Computed values

Formula & Case & Theory & Remark & Result \\
\hline
hydroxylated monoclinic-phase HfO2 (-111), OH site density 2.3 per nm² terminal plus 2.3 per nm² bridging & reaction O-W(NtBu)2(NMe2)* + H2O → O-W(NtBu)2(OH)* + HNMe2 (co-reactant's ligand exchange; following O-H* + W(NtBu)2(NMe2)2 → O-W(NtBu)2(NMe2)* + HNMe2; the grafted W is bonded to two O of the surface), cell cross-section 1.31 nm² parallel to the surface & r²SCAN+rVV10 & - & zero-point energy correction to the activation energy from the adsorbed state -0.09 eV; ΔE_ZPE of the TS with respect to the separated reactants 0.04 eV; zero-point energy correction to the adsorption energy before reaction 0.12 eV; zero-point energy correction to the reaction energy from the separated reactants to the separated products 0.05 eV \\
GaF3(01-12) with a single GaF3 unit added & ligand transfer F* + HCl → Cl* + HF, which hands Cl to the added Ga atom (originally bonded to 6 F), simulation cell with a 2.01 nm² cross-section parallel to the surface & r²SCAN+rVV10 & the saddle may be that of another motion & zero-point correction to the activation barrier from the adsorbed state 0.00 eV; ZPVE correction to the saddle-point energy relative to isolated reactants 0.05 eV \\
otherwise bare GaN(10-10) & reaction NH3(g) + C2H5* → NH2* + C2H6(g) (exchange with a surface group; the molecule's H atom bonds to the surface group's C atom, and the rest of the molecule stays on the surface) at a surface Ga atom, adjacent N-H group, surface supercell of 1.32 nm² & r²SCAN+rVV10 & - & zero-point energy correction to the activation energy from the adsorbed state -0.15 eV; ΔE_ZPE of the TS with respect to the separated reactants -0.02 eV; zero-point energy correction to the adsorption energy before reaction 0.13 eV; zero-point energy correction to the reaction energy from the separated reactants to the separated products 0.06 eV \\
H/Ge(111) at a coverage of one H on every top-layer Ge atom & etch step (*Ge)2Ge(OH)2 + H2O(g) + NH3(g) → (*Ge)Ge(OH)3 + *GeH + NH3(g) (H2O breaking the Ge-Ge back bond, with NH3 as the proton's relay; once the site has reacted with 1 H2O), computational cell spanning 1.25 nm² in the surface plane & r²SCAN+rVV10 & the saddle covers only a later part of the step & ZPE correction to the activation energy from the adsorbed state -0.12 eV; ΔE_ZPE of the transition state vs. separated reactants 0.06 eV \\
unpassivated clean InAs(110) surface & reaction Zn(CH3)2(g) → ZnCH3* + CH3* (dissociative adsorption; ZnCH3 goes to the As atom and CH3 to the In atom) at two bonded surface atoms (bare In and bare As), cell cross-section 1.57 nm² parallel to the surface & r²SCAN+rVV10 & - & zero-point energy correction to the activation energy from the adsorbed state 0.02 eV; ΔE_ZPE of the TS with respect to the separated reactants 0.03 eV; zero-point energy correction to the adsorption energy before reaction 0.02 eV; ZPE(product) − ZPE(separated reactants) 0.04 eV \\
chlorinated α-Al2O3(0001) surface: 5.1 terminal Cl per nm², 5.1 bridging OH per nm² & reaction O-H* + HfCl4 → O-HfCl3* + HCl (first ligand exchange), calculated in a cell of 1.37 square nanometers & r²SCAN+rVV10 & - & zero-point energy correction to the activation barrier from the adsorbed state -0.12 eV; change in zero-point energy from the separated reactants to the transition state -0.10 eV; zero-point energy correction to the adsorption energy before reaction 0.02 eV; zero-point energy correction to the reaction energy (separated reactants to separated products) -0.14 eV \\
hydroxylated α-cristobalite SiO2(101) (single silanols, 4.9 OH/nm²) & reaction O-Ta(NMe2)3(OH)* + H2O → O-Ta(NMe2)2(OH)2* + HNMe2 (co-reactant's ligand exchange; following O-H* + Ta(NMe2)5 → O-Ta(NMe2)4* + HNMe2 and then O-Ta(NMe2)4* + H2O → O-Ta(NMe2)3(OH)* + HNMe2; the grafted Ta is bonded to one O of the surface), calculated in a cell of 1.63 square nanometers & r²SCAN+rVV10 & - & zero-point energy correction to the activation barrier from the adsorbed state -0.06 eV; change in zero-point energy from the separated reactants to the transition state 0.08 eV; zero-point energy correction to the adsorption energy before reaction 0.14 eV; zero-point energy correction to the reaction energy (separated reactants to separated products) 0.14 eV \\
F-covered Si0.5Ge0.5(100) surface (2×1, 1 F on each dimer atom) & etch step (*Ge)(*Si)(*SiF)GeF + HF(g) → (*Ge)(*Si)GeF2 + *SiHF (HF breaking the Ge-Si dimer bond), Ge with F at 1.75 Å, Si at 2.40 and 2.47 Å and Ge at 2.44 Å in the initial state, 2.47 Å bond ruptured, 1.22 nm² per cell & r²SCAN+rVV10 & one random arrangement of the alloy & ZPE correction to the activation energy from the adsorbed state -0.08 eV; ΔE_ZPE of the transition state vs. separated reactants 0.00 eV; ZPE correction to the reactant adsorption energy 0.07 eV; ZPE correction to ΔE_rxn (product relative to separated reactants) 0.02 eV \\
bare monoclinic ZrO2(-111) & reaction TiCl3* → TiCl2* + Cl* (further dissociation; following TiCl4 → TiCl3* + Cl*; the grafted Ti is bonded to two O of the surface), 1.33 nm² cell & r²SCAN+rVV10 & - & zero-point correction to the activation barrier -0.01 eV; zero-point vibrational energy (ZPVE) correction to the reaction energy 0.00 eV \\
GaAs(110), outermost Ga atoms each bonded to one OH, outermost As atoms each bonded to one H & reaction O-H* + Hf(NMe2)4 → O-Hf(NMe2)3* + HNMe2 (first ligand exchange), cell cross-section 1.35 nm² parallel to the surface & r²SCAN+rVV10 & a more strongly bound state lies off this path & zero-point energy correction to the activation energy from the adsorbed state -0.06 eV; zero-point energy correction to the adsorption energy before reaction 0.02 eV \\
Cl-terminated Si(111) & reaction GeH2(g) + Cl* → GeH2Cl* (insertion in a surface bond) at a surface Si atom, calculated in a cell of 1.15 square nanometers & r²SCAN+rVV10 & the saddle covers only part of the step; the saddle may be that of another motion & zero-point energy correction to the activation barrier from the adsorbed state 0.05 eV; change in zero-point energy from the separated reactants to the transition state 0.11 eV \\
zinc-blende ZnS(110) with 1 ML of H2S (one per surface Zn), one third dissociated to SH + H & reaction S-H* + InMe3 → S-InMe2* + CH4 (first ligand exchange), cell cross-section 1.22 nm² parallel to the surface & r²SCAN+rVV10 & - & zero-point energy correction to the activation energy from the adsorbed state -0.07 eV; ΔE_ZPE of the TS with respect to the separated reactants -0.05 eV; zero-point energy correction to the adsorption energy before reaction 0.02 eV; zero-point energy correction to the reaction energy from the separated reactants to the separated products 0.05 eV \\
otherwise bare InN(10-10) & reaction OH* + H* → O* + H2(g) (elimination from an adsorbed fragment; the group's H leaves with the other site's H) at two bonded surface atoms (In-OH and N-H), cell cross-section 1.61 nm² parallel to the surface & r²SCAN+rVV10 & the surface rearranged as it relaxed & ΔZPE of the activation barrier, relative to the path's initial state -0.28 eV \\
(0001)-oriented beta-Si3N4 with surface concentrations of 6.0 NH2/nm2 and 6.0 NH/nm2 & reaction N-H* + Zr(OMe)4 → N-Zr(OMe)3* + MeOH (first ligand exchange), calculated in a cell of 1.50 square nanometers & r²SCAN+rVV10 & - & zero-point energy correction to the activation barrier from the adsorbed state -0.11 eV; change in zero-point energy from the separated reactants to the transition state -0.08 eV; zero-point energy correction to the adsorption energy before reaction 0.03 eV; zero-point energy correction to the reaction energy (separated reactants to separated products) -0.03 eV \\
(110)-oriented InP with a clean surface & etch step (*P)2(*PF)InF → the surface without it + InF(g) (InF leaving; once the site has reacted with 1 F2), simulation cell with a 1.47 nm² cross-section parallel to the surface & r²SCAN+rVV10 & the saddle covers only part of the step & zero-point correction to the activation barrier -0.04 eV \\
H-covered Ge(001)-2×1 & reaction SiH3CH3(g) + H* → SiH2CH3* + H2(g) (exchange with a surface group; the two bonds swap partners) at a surface Sn atom next to Ge, 2.56 nm² cell & r²SCAN+rVV10 & - & zero-point energy correction to the activation energy from the adsorbed state -0.03 eV; ΔE_ZPE of the TS with respect to the separated reactants 0.00 eV; zero-point energy correction to the adsorption energy before reaction 0.03 eV; zero-point energy correction to the reaction energy from the separated reactants to the separated products -0.09 eV \\